Simulation summary

tetragonal LaFeGe3 (space group I4mm, tetragonal), (100) facet, 8.6 Å thick layer
functional: r2SCAN meta-GGA
remark: doubtful: it includes the strain energy of another functional's geometry
surface energy: 0.91 J/m²

InSbO3 (space group R3m), (11-20) surface, 8.9 Å film
functional: DFT (PBEsol)
surface energy: 0.87 J/m²